DFT results

Calculations on Co2 Pd1 (Pnma) with r2SCAN meta-GGA yield a ħω_p of 5.60 eV, a vF,rms of 5.08 ×10⁵ m/s, a ρ0λ product of 11.5 ×10⁻¹⁶ Ω m², an ωp,min of 5.42 eV, an ωp,max of 5.71 eV and a product of resistivity and electron mean free path along the most favourable axis of 10.4 ×10⁻¹⁶ Ω m². Calculations on Ba1 Ga2 In1 (Pnma) with r2SCAN meta-GGA yield a ħω_p of 3.00 eV, a vF,rms of 5.13 ×10⁵ m/s, a ρ0λ product of 29.2 ×10⁻¹⁶ Ω m², an ωp,min of 2.25 eV, an ωp,max of 4.06 eV and a product of resistivity and electron mean free path along the most favourable axis of 16.3 ×10⁻¹⁶ Ω m². Calculations on Ga1 Si5 Sr4 Zn2 (P-6m2) with r2SCAN meta-GGA yield a ħω_p of 3.75 eV, a vF,rms of 6.08 ×10⁵ m/s, a ρ0λ product of 23.0 ×10⁻¹⁶ Ω m², an ωp,min of 0.30 eV, an ωp,max of 4.58 eV and a product of resistivity and electron mean free path along the most favourable axis of 15.4 ×10⁻¹⁶ Ω m². Calculations on Ba2 Hf1 Se6 Ti1 (R-3m) with r2SCAN+rVV10 yield a ħω_p of 0.48 eV, a vF,rms of 2.59 ×10⁵ m/s, a ρ0λ product of 595 ×10⁻¹⁶ Ω m², an ωp,min of 0.47 eV, an ωp,max of 0.49 eV and a product of resistivity and electron mean free path along the most favourable axis of 586 ×10⁻¹⁶ Ω m². With r2SCAN meta-GGA, we obtain for Ag3 Au1 Sr1 (Cmcm) a ħω_p of 4.88 eV, a vF,rms of 7.25 ×10⁵ m/s, a ρ0λ product of 16.5 ×10⁻¹⁶ Ω m², an ωp,min of 4.68 eV, an ωp,max of 5.24 eV and a product of resistivity and electron mean free path along the most favourable axis of 13.6 ×10⁻¹⁶ Ω m². Calculations on Ca4 Hg1 Sn2 (R-3m) with r2SCAN meta-GGA yield a ħω_p of 0.29 eV, a vF,rms of 2.46 ×10⁵ m/s, an ωp,min of 0.26 eV and an ωp,max of 0.32 eV. With r2SCAN meta-GGA, we obtain for Co3Al4 (R-3m) a ħω_p of 5.24 eV, a vF,rms of 6.30 ×10⁵ m/s, a ρ0λ product of 14.9 ×10⁻¹⁶ Ω m², an ωp,min of 4.63 eV, an ωp,max of 5.52 eV and a product of resistivity and electron mean free path along the most favourable axis of 13.3 ×10⁻¹⁶ Ω m². Calculations on Ca3 Mg1 Te8 Y3 (R-3m) with r2SCAN+rVV10 yield a ħω_p of 2.32 eV, a vF,rms of 5.35 ×10⁵ m/s, a ρ0λ product of 49.1 ×10⁻¹⁶ Ω m², an ωp,min of 2.20 eV, an ωp,max of 2.38 eV and a product of resistivity and electron mean free path along the most favourable axis of 47.4 ×10⁻¹⁶ Ω m². Calculations on Al4 Co1 Ni15 (P4/mmm) with r2SCAN meta-GGA yield a ħω_p of 3.74 eV, a vF,rms of 3.27 ×10⁵ m/s, a ρ0λ product of 13.4 ×10⁻¹⁶ Ω m², an ωp,min of 2.93 eV, an ωp,max of 4.09 eV and a product of resistivity and electron mean free path along the most favourable axis of 11.3 ×10⁻¹⁶ Ω m². Calculations on Fe3 Ru1 Sc2 (P63/mmc) with r2SCAN meta-GGA yield a ħω_p of 2.47 eV, a vF,rms of 2.92 ×10⁵ m/s, a ρ0λ product of 27.7 ×10⁻¹⁶ Ω m², an ωp,min of 2.45 eV, an ωp,max of 2.51 eV and a product of resistivity and electron mean free path along the most favourable axis of 26.0 ×10⁻¹⁶ Ω m². With r2SCAN meta-GGA, we obtain for ErIrGe2 (Immm) a ħω_p of 3.36 eV, a vF,rms of 5.39 ×10⁵ m/s, a ρ0λ product of 25.3 ×10⁻¹⁶ Ω m², an ωp,min of 2.42 eV, an ωp,max of 4.64 eV and a product of resistivity and electron mean free path along the most favourable axis of 13.4 ×10⁻¹⁶ Ω m². Calculations on As1 K1 Pd1 Rb1 (Ama2) with r2SCAN+rVV10 yield a ħω_p of 2.00 eV, a vF,rms of 3.84 ×10⁵ m/s, a ρ0λ product of 49.1 ×10⁻¹⁶ Ω m², an ωp,min of 0.42 eV, an ωp,max of 3.35 eV and a product of resistivity and electron mean free path along the most favourable axis of 17.7 ×10⁻¹⁶ Ω m². Calculations on Sc4ZnIn3 (P4/mmm) with r2SCAN meta-GGA yield a ħω_p of 3.13 eV, a vF,rms of 4.37 ×10⁵ m/s, a ρ0λ product of 25.8 ×10⁻¹⁶ Ω m², an ωp,min of 1.65 eV, an ωp,max of 3.65 eV and a product of resistivity and electron mean free path along the most favourable axis of 19.6 ×10⁻¹⁶ Ω m². Calculations on Ga1 Pd1 Rh1 Ti1 (I-4m2) with r2SCAN meta-GGA yield a ħω_p of 2.03 eV, a vF,rms of 3.39 ×10⁵ m/s, a ρ0λ product of 43.3 ×10⁻¹⁶ Ω m², an ωp,min of 1.62 eV, an ωp,max of 2.67 eV and a product of resistivity and electron mean free path along the most favourable axis of 26.7 ×10⁻¹⁶ Ω m². With r2SCAN meta-GGA, we obtain for Sr2Zn5In (Cmcm) a ħω_p of 3.50 eV, a vF,rms of 4.52 ×10⁵ m/s, a ρ0λ product of 20.1 ×10⁻¹⁶ Ω m², an ωp,min of 2.57 eV, an ωp,max of 4.30 eV and a product of resistivity and electron mean free path along the most favourable axis of 13.8 ×10⁻¹⁶ Ω m². With r2SCAN meta-GGA, we obtain for Ir1 Ru3 Zr4 (Pmmm) a ħω_p of 4.55 eV, a vF,rms of 5.43 ×10⁵ m/s, a ρ0λ product of 14.3 ×10⁻¹⁶ Ω m², an ωp,min of 4.13 eV, an ωp,max of 4.87 eV and a product of resistivity and electron mean free path along the most favourable axis of 11.9 ×10⁻¹⁶ Ω m². With r2SCAN meta-GGA, we obtain for NaCl-type praseodymium(II) oxide a ħω_p of 7.54 eV, a vF,rms of 9.65 ×10⁵ m/s and a ρ0λ product of 8.55 ×10⁻¹⁶ Ω m². With r2SCAN+rVV10, we obtain for Ni2SbTe (P-3m1) a ħω_p of 4.30 eV, a vF,rms of 4.78 ×10⁵ m/s, a ρ0λ product of 13.6 ×10⁻¹⁶ Ω m², an ωp,min of 2.51 eV, an ωp,max of 4.96 eV and a product of resistivity and electron mean free path along the most favourable axis of 10.5 ×10⁻¹⁶ Ω m². With r2SCAN meta-GGA, we obtain for HoCuAs2 (P4/nmm) a ħω_p of 5.46 eV, a vF,rms of 11.1 ×10⁵ m/s, a ρ0λ product of 20.3 ×10⁻¹⁶ Ω m², an ωp,min of 1.24 eV, an ωp,max of 6.63 eV and a product of resistivity and electron mean free path along the most favourable axis of 13.9 ×10⁻¹⁶ Ω m². Calculations on Hf1 Pd9 Y2 (P4/mmm) with r2SCAN meta-GGA yield a ħω_p of 4.01 eV, a vF,rms of 6.53 ×10⁵ m/s, a ρ0λ product of 21.5 ×10⁻¹⁶ Ω m², an ωp,min of 4.00 eV, an ωp,max of 4.02 eV and a product of resistivity and electron mean free path along the most favourable axis of 20.4 ×10⁻¹⁶ Ω m². With r2SCAN meta-GGA, we obtain for Ga1 Ir3 La3 (Cmcm) a ħω_p of 2.74 eV, a vF,rms of 3.96 ×10⁵ m/s, a ρ0λ product of 27.2 ×10⁻¹⁶ Ω m², an ωp,min of 1.70 eV, an ωp,max of 3.64 eV and a product of resistivity and electron mean free path along the most favourable axis of 16.2 ×10⁻¹⁶ Ω m². Calculations on Mg5CuAu4 (P4/mmm) with r2SCAN meta-GGA yield a ħω_p of 8.11 eV, a vF,rms of 12.7 ×10⁵ m/s, a ρ0λ product of 9.77 ×10⁻¹⁶ Ω m², an ωp,min of 8.00 eV, an ωp,max of 8.17 eV and a product of resistivity and electron mean free path along the most favourable axis of 9.47 ×10⁻¹⁶ Ω m². With r2SCAN meta-GGA, we obtain for Al2 Mn1 Ti1 (Cmcm) a ħω_p of 2.89 eV, a vF,rms of 3.95 ×10⁵ m/s, a ρ0λ product of 26.2 ×10⁻¹⁶ Ω m², an ωp,min of 1.96 eV, an ωp,max of 3.44 eV and a product of resistivity and electron mean free path along the most favourable axis of 19.1 ×10⁻¹⁶ Ω m². With r2SCAN meta-GGA, we obtain for Al2 Cu1 Y6 (P42/mnm) a ħω_p of 1.92 eV, a vF,rms of 1.98 ×10⁵ m/s, a ρ0λ product of 29.4 ×10⁻¹⁶ Ω m², an ωp,min of 1.38 eV, an ωp,max of 2.14 eV and a product of resistivity and electron mean free path along the most favourable axis of 24.8 ×10⁻¹⁶ Ω m². Calculations on B2 Hf2 Ru5 W1 (P4/mbm) with r2SCAN meta-GGA yield a ħω_p of 2.06 eV, a vF,rms of 3.54 ×10⁵ m/s, a ρ0λ product of 46.4 ×10⁻¹⁶ Ω m², an ωp,min of 1.95 eV, an ωp,max of 2.27 eV and a product of resistivity and electron mean free path along the most favourable axis of 39.5 ×10⁻¹⁶ Ω m². Calculations on Al4 W1 (Cm) with r2SCAN meta-GGA yield a ħω_p of 2.24 eV, a vF,rms of 3.03 ×10⁵ m/s, a ρ0λ product of 34.5 ×10⁻¹⁶ Ω m², an ωp,min of 1.32 eV, an ωp,max of 3.02 eV and a product of resistivity and electron mean free path along the most favourable axis of 20.3 ×10⁻¹⁶ Ω m². With r2SCAN meta-GGA, we obtain for Ge2 La5 Si1 (I4/mcm) a ħω_p of 1.80 eV, a vF,rms of 2.30 ×10⁵ m/s, a ρ0λ product of 38.1 ×10⁻¹⁶ Ω m², an ωp,min of 1.44 eV, an ωp,max of 1.96 eV and a product of resistivity and electron mean free path along the most favourable axis of 32.3 ×10⁻¹⁶ Ω m². With r2SCAN meta-GGA, we obtain for Ag2 La3 Pd6 (Im-3m) a ħω_p of 1.66 eV, a vF,rms of 3.51 ×10⁵ m/s and a ρ0λ product of 68.7 ×10⁻¹⁶ Ω m². With r2SCAN meta-GGA, we obtain for Al4 Co1 La1 (Pmma) a ħω_p of 1.66 eV, a vF,rms of 3.17 ×10⁵ m/s, a ρ0λ product of 64.9 ×10⁻¹⁶ Ω m², an ωp,min of 1.48 eV, an ωp,max of 1.88 eV and a product of resistivity and electron mean free path along the most favourable axis of 56.3 ×10⁻¹⁶ Ω m². Calculations on C1 In2 N1 Sc4 (P-3m1) with r2SCAN meta-GGA yield a ħω_p of 4.05 eV, a vF,rms of 5.10 ×10⁵ m/s, a ρ0λ product of 17.9 ×10⁻¹⁶ Ω m², an ωp,min of 0.75 eV, an ωp,max of 4.93 eV and a product of resistivity and electron mean free path along the most favourable axis of 12.1 ×10⁻¹⁶ Ω m². Calculations on C1 La6 Pb2 (Fm-3m) with r2SCAN meta-GGA yield a ħω_p of 2.35 eV, a vF,rms of 3.28 ×10⁵ m/s and a ρ0λ product of 31.8 ×10⁻¹⁶ Ω m². With r2SCAN meta-GGA, we obtain for Co2 H6 Hf1 Th1 (R-3m) a ħω_p of 2.31 eV, a vF,rms of 5.36 ×10⁵ m/s, a ρ0λ product of 50.6 ×10⁻¹⁶ Ω m², an ωp,min of 2.09 eV, an ωp,max of 2.42 eV and a product of resistivity and electron mean free path along the most favourable axis of 46.6 ×10⁻¹⁶ Ω m².